DFT results

| Formula | Symmetry | System | Theory | Remark | Result |
|---|---|---|---|---|---|
| VPt6Pd | P4/mmm | neutral Va_{Pt} (next to 8 Pt and 4 V), supercell of 32 atoms | HSE06 | - | DOS near EF (about ±0.4 eV) 0.653 states/eV per atom |
| Ti2WMn3 | P4/mmm | - | PBEsol+DMFT | - | largest lasting magnetic moment of any d shell in the paramagnetic regime 0.499 μ_B; largest instantaneous d-shell magnetic moment 1.967 μ_B |
| In4GaAs4Sb | I-4m2 | - | MACE-MPA-0 (machine-learned potential) | without LO-TO splitting | highest phonon wavenumber at q = 0 (without LO–TO splitting) 219 1/cm |
| modified-fluorite RuO2 | - | Ag_{Ru}, 1/8 substitution | HSE06 | - | substitution energy E_sub 4.31 eV |
| CaAuAl | P31m | - | r²SCAN | - | a 7.196 Å; c lattice constant 4.276 Å |
| SnGe3S2Te2 | Pm | Al_{Ge} (next to 1 S), 1/12 substitution | r²SCAN | doubtful: it includes the strain energy of another functional's geometry | substitution energy E_sub -0.24 eV |
| LaCuAuGe2 | I-4m2 | neutral Vac_{Cu}, supercell of 25 atoms | r²SCAN | - | mean radial shift ⟨Δr⟩ of the defect's first neighbours (negative if inward) 0.025 Å; maximum host-atom displacement 0.042 Å |
| Hf3AuN | Pm-3m | neutral Au_{Hf}, supercell of 40 atoms | r²SCAN | - | mean radial shift ⟨Δr⟩ of the defect's first neighbours (negative if inward) 0.041 Å; maximum host-atom displacement 0.131 Å |